Calculations on NiAsP (Cc) with r²SCAN yield a D_calc of 5.63 g/cc and an E_coh per atom of 3.91 eV per atom.
Calculations on KHoTi₂O₆ (Pmc2₁, no. 26) with r²SCAN yield a D_calc of 5.71 g/cc and an energy relative to competing phases of 11 meV/atom.
With r2SCAN+rVV10, we obtain for LiLaTe2 (R-3m) an orientation-averaged dn/dp of 44.13 10⁻³ per GPa, a stress-optical constant C_max of 23.1 per TPa, a maximum acousto-optic figure of merit M2 for longitudinal waves of 160.84 10⁻¹⁵ s³/kg and a Brillouin figure (n⁷p²/ρv)_max of 1841.9 10⁻⁹ m² s/kg.
Calculations on In₂Nb₃Br₉ (C2/m, no. 12) with HSE yield a computed minimum direct band gap of 1.37 eV.